Calculated properties

InGaZnO4 in the amorphous phase, In atom (bonded to 5 O; 3.64 Å from the defect) at interstitial H (charge -1; as a hydroxyl; nearest metals In at 2.5 Å, Ga at 2.6 Å, Ga at 2.7 Å, In at 2.8 Å and Ga at 2.9 Å) by r2SCAN (remark: such values missed their lab check, which had only other elements; a learned potential made the glass; metals trap two of the electrons, and in HSE06 such forms are almost never as stable as charge +1) → ¹¹⁵In quadrupolar coupling constant C_Q 128 MHz, asymmetry parameter of the nuclear quadrupole interaction 0.65